Crystal, Case, Functional, Remark, Result
V_Ga near the interface of Si₃N₄ on the polar faces of Al₀.₂₅Ga₀.₇₅N, "3.9 Å deep in Al₀.₂₅Ga₀.₇₅N from interface 2, the N-polar (0001̄) face of Al₀.₂₅Ga₀.₇₅N in contact with Si₃N₄, 4-fold N coordinated", HSE06, one site in one model; this method missed its lab check, "(+1/0) charge transition level above the VBM of Al₀.₂₅Ga₀.₇₅N 1.12 eV; depth of the (+1/0) level below the Al₀.₂₅Ga₀.₇₅N conduction band minimum 2.60 eV; +1/0 trap level above the valence band edge of amorphous Si₃N₄ 0.69 eV; EC − Et (+1/0, a-Si₃N₄) 3.75 eV"
N_O near the SiO₂/Al₀.₂₅Ga₀.₇₅N polar-face interfaces, "a-SiO₂, 5.6 Å from interface 1 on metal-polar Al₀.₂₅Ga₀.₇₅N(0001), site with 2 Si neighbours", HSE06, one site in one model; this method missed its lab check, "(+1/0) charge transition level above the VBM of Al₀.₂₅Ga₀.₇₅N 0.43 eV; depth of the (+1/0) level below the Al₀.₂₅Ga₀.₇₅N conduction band minimum 3.29 eV; +1/0 trap level above the valence band edge of amorphous SiO₂ 1.45 eV; EC − Et (+1/0, a-SiO₂) 6.02 eV; (0/-1) charge transition level above the VBM of Al₀.₂₅Ga₀.₇₅N 2.54 eV; depth of the (0/-1) level below the Al₀.₂₅Ga₀.₇₅N conduction band minimum 1.18 eV"